Simulation summary

formula & symmetry & case & theory & result \\
\hline
AuO (1 1 0) & P2_1/c & 7.8-Å-thick slab & r2SCAN+D3(BJ) & γ_surf 1.38 J m⁻² \\
Mg2BiN & R-3m & - & HSE & N(E) within ~0.2 eV of E_F 0.088 states/eV per atom \\
Al4SnSiTe2 & I-4 & - & HSE & incompressibility 52 GPa \\
Ga2NP & P-4m2 & - & r²SCAN & lattice parameter a 3.555 angstrom; c lattice constant 9.733 angstrom \\
Pd5Te2 (1 0 0) & C2/m & 12.4-Å-thick slab & SG4 & theoretical E_g 0.00 eV \\
Ca3ScCu3Au & I4/mmm & - & GGA-PBEsol & ΔE_f -0.23 eV per atom \\
Ca3Zn2Si4 & C2/m & (010) surface, 4.1 Å film & SOGGA & work function Φ 3.64 eV \\
La4SeS3O4 & Cm & - & GGA-PBEsol & E_mix (ref. LaSO and LaSeO, both Cmce) 3.848 meV atom⁻¹ \\